Simulation summary

A neutral P-on-Ga antisite in GaAl5P3As3 (P3m1) (48-atom cell) was studied in r2SCAN, where its mean outward shift of the defect site's first shell of neighbours equals 0.022 Å and its largest shift of a host atom equals 0.048 Å.

a (11-20)-oriented K4ZnP2 surface (R-3m) (slab thickness = 5.6 Å) was studied in HSE06@PBE, where its theoretical band gap equals 1.11 eV.

The Vac(N)[0] defect (next to 4 Sc and 2 Y) in YSc2N3 (P4/mmm) (48-atom host supercell) was studied in PBEsol (remark: doubtful), where its net spin moment of the cell equals 0.230 μB and its largest spin moment on one atom equals 0.009 μB.

The (0001) surface of trigonal Te (P3121) (21.8 Å film) was studied in SevenNet-0+D3(BJ) (machine-learned potential) (remark: doubtful), where its surface energy equals 0.37 J/m².

Mg3Al2Cd2 (Cm) was studied in optB86b-vdW, where its density of states within about 0.4 eV of the Fermi level equals 0.378 states/eV per atom.

Within PBE+D3(BJ), a two-dimensional (2D) nanosheet of Mo2ReS6 (Cm) (1 layer thick) is found to have a cleavage energy of 0.57 J/m².

The (10-10) surface of TaN (P-62m) (16.4 Å film) was studied in PBEsol, where its surface energy equals 2.98 J/m².

ordered In0.6Ga0.4Te0.6Se0.4 (C2/m) was studied in rev-vdW-DF2, where its theoretical band gap equals 0.00 eV.